Q: What does r2SCAN give for cleavage through a sheet of Hf on Mo sites in the (100) plane of Mo [Im-3m] (2.52 Hf per nm² or 1 per 4 primitive cells of the plane, neutral cell, cut between atomic planes 1.58 Å apart) (remark: not checked against measurements; r2SCAN probably overstates the clean faces' magnetism)?
A: The change in the rigid work of separation per Hf atom (from the pure crystal's) is -0.78 eV, the peak traction (in rigid separation) is 41.0 GPa and the relative change in the peak traction (from the pure crystal's) is -4.4 %.